Calculated properties

When cyclo-C(CH2CH3)CH2CH2CH2CH adsorbed on Ru(10-11) is calculated with rev-vdW-DF2, the shortest C-Ru distance (adsorbate C, surface Ru) is 2.14 Å and the d_max(C-C) within the adsorbate is 1.53 Å.